Computed values

formula & symmetry & case & method & remark & result \\
\hline
stepped Rh(211) with one Rh atom at a depth of 0.7 Å replaced by Si & - & - & rev-vdW-DF2 & this method missed its lab check on pure metals & ΔE_sub (Si from Si(s), Rh to Rh(s)) -2.08 eV; segregation energy ΔE_seg referenced to a like site 4.5 Å beneath the surface (negative values favour this site) -0.97 eV \\
reaction NiO(dmap)* → NiO* + dmap* on Ni(111) & - & dmap: 1-dimethylamino-2-propoxide & RPBE//rev-vdW-DF2 & the saddle has no imaginary mode on a rigid slab; DFT didn't follow the whole path & activation energy from the adsorbed reactant 1.53 eV \\
monoclinic ZrO2 & P2_1/c, monoclinic & S on the O site, charge +2, on the O site with 3 Zr at 2.05 to 2.16 Å, atom: Zr with 6 O at 2.04 to 2.28 Å and 1 S at 2.52 Å, 2.3 Å from the defect & HSE06 ΔSCF on r2SCAN geometries & such values missed their lab check, which had only other elements & Zr 3d binding energy shift with respect to the pristine bulk 0.26 eV \\
SiHN(C(CH3)(NCH3))(CH3) adsorbed on Co(0001) & - & - & optB88-vdW//rev-vdW-DF2 & the same calculation in rev-vdW-DF2 missed its lab check & E_form using CH4, NH3, SiH4 and H2 gases as references 2.18 eV \\